Computed values

Task: estimate the r²SCAN+rVV10 result for SrCaCdBiAs (space group Cmc21).
Answer: ⟨q_Bader⟩(Sr) 1.42 e, ⟨q_Bader⟩(Ca) 1.39 e, ⟨q_Bader⟩(Cd) 0.12 e, ⟨q_Bader⟩(Bi) -1.32 e and ⟨q_Bader⟩(As) -1.61 e